formula  symmetry  lab value  method  remark  result
Y2Se3  R-3m  Y2Se3 (Fddd): density = 5.13 g/cm³  r2SCAN+rVV10  -  ρ 4.86 g/cm^3; ΔE vs. competing phases 81 meV/atom; cohesive energy 5.47 eV/atom
NdUO4  I41/amd  -  HSE06  4f levels left out  theoretical smallest direct band-gap energy Eg,dir 2.71 eV
cubic Cd3HgTe4  P-43m, #215  -  r2SCAN+rVV10  -  ρ 6.28 g/cm^3; ΔE vs. competing phases 4 meV/atom; cohesive energy 2.27 eV/atom
trigonal MoInO4  P-3m1, #164  -  r²SCAN  -  theoretical band-gap energy 3.37 eV
hexagonal SnNb2TaC2  P6_3/mmc, #194  -  r²SCAN  -  compression modulus 212 GPa
tetragonal calcium ferrate(VI)  I4_1/amd, #141  -  r2SCAN+U  -  modulus of rigidity 28 GPa; elastic modulus 74 GPa
tetragonal AlRh2Fe3  P4/mmm, #123  -  r²SCAN  -  ρ 8.68 g/cm^3; ΔE vs. competing phases 1 meV/atom; cohesive energy 5.24 eV/atom; D(EF) 0.32 per eV per atom
orthorhombic silver sulfide(111) slab  P2_12_12_1, #19  -  r²SCAN  on the AgS side of (111), nearest to Ag and S  ΔE‡_diss(H2*, r²SCAN) 0.93 eV; ΔE‡_diss from H2(g) (r²SCAN) 0.86 eV; r²SCAN co-adsorption energy of adjacent H2 fragments 0.40 eV; H2 dissociation TS energy (r2SCAN) 0.86 eV
monoclinic Sr4SiTeSe  Cc, #9  -  r2SCAN+rVV10  -  volume per atom 32.1 Å³ per atom
BaMn4FeGeAs2  P4/mmm  -  r²SCAN  -  ρ 6.23 g/cm^3; ΔE vs. competing phases 88 meV/atom; cohesive energy 3.77 eV/atom; D(EF) 0.39 per eV per atom
triclinic Mn7WP12O48  P1, #1  -  r²SCAN  the magnetic order is undecided  magnetic moment per atom 0.28 μB/atom
cubic Pt4Zr3As4  P-43m, #215  -  r²SCAN  -  theoretical smallest direct band-gap energy Eg,dir 0.54 eV